Calculated properties

crystal & symmetry & case & method & mean nearest-neighbour distance [Å] & height difference between the highest and lowest nuclei in the film [Å] & smallest interatomic separation [Å] \\
\hline
(110)-oriented tetragonal TiNi$_{2}$Cu surface & P4/mmm & film 8.6 angstroms in thickness & DFT-r2SCAN & 2.422 & 6.711 & 2.373 \\